Computed values

With HSE06, we obtain for a Si atom occupying a N lattice site (SiN) in wurtzite gallium mononitride (space group P6_3mc) (charge 0, spin 1/2, about C1 symmetry, nucleus: Ga with 3 N at 1.91 to 1.93 Å and 1 Si at 2.31 Å, 2.31 Å from the atom with the most spin) (remark: the isotropic part lacks core polarization) a smallest-magnitude principal value of the ⁶⁹Ga hyperfine tensor of 137 MHz, a gallium-69 hyperfine parameter along the principal axis of second-strongest coupling of 138 MHz and a ⁶⁹Ga A-tensor eigenvalue of largest magnitude of 342 MHz.